Formula, System, Theory, Remark, Al-N distance in the transition state (breaking bond) [Å], Magnitude of the transition state's imaginary frequency (rigid slab) [cm-1], Net Bader charge on the adsorbate in the transition state [e], Zero-point correction to the forward barrier [eV]
reaction AlH(iPr-amd)* → AlH* + iPr-amd* on Al/Cu-terminated η2-CuAl(001) (axes b < c < a), "iPr-amd: N,N'-diisopropylacetamidinate", rev-vdW-DF2, "the barrier may be far too high, as the path may not begin at the reactant's lowest pose", 2.54, 81, -0.95, 0.01